When SnIrTiLi (space group F4̄3m) is calculated with DD-r2SCANH, the calculated VBM–CBM gap is 1.52 eV.
We ran vdW-DF2 on AgNCO (space group R3m) and found that its min. optical phonon freq. at Γ (imag. as negative) is 67.52 cm^-1.
We ran optB88-vdW on Cu₃CaO₄ (space group Cmmm) and found that its electronic density of states near the Fermi level (within about 0.2 eV) is 0.297 states/eV per atom, its spin polarisation in the vicinity of the Fermi level is -0.46 % and its maximum spin magnetic moment on a single atom is 0.214 μB.
When SrPbSCl2 (space group P2/m) (on the lattice of SrCaSCl2) is calculated with rVV10, the hole eff. mass (directional harmonic avg.) is 1.150 m_0.
When Co₂Nb₂GeSi (space group Pmc2₁) (P = 12 GPa) is calculated with PET-OMat-S (machine-learned potential), the volume is 13.2 Å³ per atom.
We ran r²SCAN on CoCaGe (space group Pnma) (P = 6 GPa) and found that its ρ is 5.829 g/cm^3, its mean nearest-neighbour distance is 2.496 Å and its shortest interatomic distance involving Co is 2.342 Å.
We ran MS-B86bl on SnCdF₆ (space group R3̄) and found that its heat of formation is -2.24 eV per atom.
We ran GGA-PBEsol on InFe₆Si (space group R3̄m) and found that its volume is 11.8 Å³ per atom.
We ran HSE on PtCoRh₆ (space group Cmmm) (remark: doubtful) and found that its heat of formation is -0.08 eV per atom.
When TlScSe₂O₈ (space group P3̄m1) is calculated with DD-RSH-CAM, the lowest photon energy hν with α ≥ 10 μm⁻¹ is 7.630 eV, the R at 589 nm is 6.089 %, the 589 nm refractive index is 1.655, the 589 nm extinction coefficient is 0.000, the 193 nm refractive index is 1.881 and the 193 nm extinction coefficient is 0.000.
When Al₄OsLa (space group Pmma) ((010) plane strained biaxially by +2.4%, remaining dimensions unchanged) is calculated with MACE-MPA-0 (machine-learned potential), the energy relative to the unstrained structure is 13.50 meV atom⁻¹ and the mean biaxial stress (tension positive) is 4.384 GPa.
We ran MS0 on NiHfSr₂O₆ (space group P4/mmm) (-2.25% isotropic strain within the (110) plane) and found that its net magnetic moment μ is 0.01 Bohr magnetons per atom.